DFT results

Compound  Symmetry  Case  Theory  Remark  Highest Γ-point phonon frequency [1/cm]
Sc2Ti4C3  C2/m  on the lattice of Zr4Sc2C3  PET-MAD-S 1.6 (machine-learned potential)  without LO-TO splitting  502
Na2In2S3Te  C2  -  SevenNet-0+D3(BJ) (machine-learned potential)  doubtful: it relaxed to a cell whose proportions differ from the given one's by over 8%; without LO-TO splitting  301
ScHfAl4  F-43m  -  vdW-DF-cx  without LO-TO splitting  493
YAgAu2  I4/mmm  -  PBEsol  without LO-TO splitting  165
ordered HgSe0.4Te0.6  R3m  -  PET-OMAD-S+D3(BJ) (machine-learned potential)  without LO-TO splitting  178
LuPd  Cmcm  -  PET-MAD-S 1.6 (machine-learned potential)  without LO-TO splitting  156
Pb2Ge3C  Cm  at 2 GPa  PBEsol  without LO-TO splitting  617
Hf2Pt2ZnHg  C2/m  +1.6% biaxial strain in the (001) plane, other dimensions held  r2SCAN  without LO-TO splitting  193